First-principles data

compound & system & theory & remark & thermodynamic charge-state transition energy (+7/+5) measured from the valence band top of amorphous InGa$_3$Zn$_2$O$_8$ [eV] & thermodynamic charge-state transition energy (+7/-1) measured from the valence band top of amorphous InGa$_3$Zn$_2$O$_8$ [eV] \\
\hline
C substituting for O, with H added, near the a-Al$_2$O$_3$/a-InGa$_3$Zn$_2$O$_8$ interface & 1.8 angstroms inside the InGa$_3$Zn$_2$O$_8$ (amorphous) from interface 1 & r²SCAN & one site in one model; one charge is only metastable; the glass itself may hold the carrier; the passivant doesn't stay bonded at the defect; includes a wider rearrangement of the stack; an unsure charge correction; the same calculation in HSE06 missed its lab check & 2.56 & 2.12 \\